Q: What does r2SCAN ΔSCF on r2SCAN+rVV10 geometries give for a C atom (bonded to 3 H and N; 4.9 Å above the adsorbate-free surface's top heavy atom; one of 2 alike) of intact adsorbed Hf(NEtMe)4 on clean In2O3(111) (bixbyite, space group Ia-3) (adsorbate coverage of 0.56 per nm²) (remark: not checked against measurements)?
A: The carbon 1s core-electron binding-energy shift relative to C bonded to 3 H and N in gaseous Hf(NEtMe)4, averaged over 4 such atoms is -0.17 eV, the initial-state contribution to the C 1s core-level binding-energy shift relative to C bonded to 3 H and N in gaseous Hf(NEtMe)4, averaged over 4 such atoms is 0.59 eV and the C 1s core-level shift, final-state (screening) term, referenced to the average over 4 C bound to 3 H and N in gaseous TEMAH is -0.76 eV.

Q: What does r²SCAN give for an O vacancy with added F near the interface of amorphous Al2O3 on β-Ga2O3(-201) (1.1 Å into the β-Ga2O3 from interface 1) (remark: one site in one model; not checked against measurements)?
A: The binding energy (positive if bound) relative to interstitial F 4.5 Å into the β-Ga2O3 (Fermi level at the VBM of β-Ga2O3) is 5.05 eV.

Q: What does HSE give for an As vacancy near the interface of pseudomorphic In0.5Ga0.5P on GaAs(001) (7.7 Å inside the GaAs layer from interface no. 1, 4-fold Ga coordination) (remark: one site in one model)?
A: The net spin moment of the cell at charge +2 is 1 μ_B, the shortest Ga···Ga separation across the vacancy, charge state +2 is 4.26 Å and the largest atomic Hirshfeld spin population, on Ga, charge state +2 is 0.21 μ_B.

Q: What does r2SCAN+rVV10 give for a Si atom (bonded to 3 H and N, and to N of the surface) of intact adsorbed SiH3(NMe2) on bare (100) face of TiN (adsorbate coverage of 0.86 per nm²)?
A: The shortest Si–H bond length is 1.52 Å, the max. Si-H bond distance is 1.63 Å, the d_Si-N is 1.80 Å, the Si–N(surf) bond length is 1.75 Å and the height h above the top non-H atom of the adsorbate-free slab is 1.7 Å.

Task: estimate the rev-vdW-DF2 result for CO/IrO2(110), clean surface (molecularly adsorbed at 0.83 per nm²) (remark: the same calculation in r2SCAN+rVV10 missed its lab check; the thin slab distorts).
Answer: E_ads (negative for stable adsorption) -2.41 eV

Task: estimate the PBEsol on r2SCAN+rVV10 geometries result for a free-standing Hf0.5Zr0.5O2 slab (parent phase: monoclinic P21/c, orientation: (-111), cation layers: 6) (Hf/Zr alternate-plane ordering, clean, 2 In-for-Hf substitution and 1 V_O per 44 Å² surface unit cell, dopants in the surface cation plane) (remark: the same calculation in r2SCAN+rVV10 missed its lab check).
Answer: segregation energy per In atom from the film center, negative if favored -0.890 eV per In

Task: estimate the r2SCAN ΔSCF on r2SCAN+rVV10 geometries result for a Si atom (in a molecule with no bond to the surface; bonded to 2 H and 2 N) of intact adsorbed SiH2(NMe2)2 on α-cristobalite SiO2(101) with 4.9 single silanols per nm² (coverage 0.61 per nm²) (remark: not checked against measurements).
Answer: core-level Si 2p3/2 binding-energy shift (relative to Si bonded to 2 H and 2 N in gaseous SiH2(NMe2)2) 0.49 eV, initial-state part of the Si 2p3/2 shift (relative to Si bonded to 2 H and 2 N in gaseous SiH2(NMe2)2) 1.22 eV and final-state (screening) part of the Si 2p3/2 shift (relative to Si bonded to 2 H and 2 N in gaseous SiH2(NMe2)2) -0.73 eV

Task: estimate the HSE06-D3(BJ)//r2SCAN+rVV10 result for the etch step (*N)3Si(NH2) + HF(g) + HF(g) → (*N)3SiF + HF(g) + NH3(g) (HF replacing NH2, with a second HF as the proton's relay) on amorphous Si3N4 functionalized with NH2 (4.3/nm²) and NH (4.3/nm²) (four-coordinate Si site, Si-N = 1.72/1.75/1.77/1.77 Å in the initial state, 1.72 Å bond dissociates, 1.16 nm² periodic cell) (remark: not checked against measurements; its edge-sharing tetrahedra may be unusually reactive; one patch of a glass that a learned potential made; one site of one small amorphous model; the surface is metastable, as it has a lower form).
Answer: ΔE_rxn with reactants and products at infinite separation -0.95 eV, energy of the adsorbed products relative to the separated reactants -1.85 eV and energy required to desorb both gaseous products 0.90 eV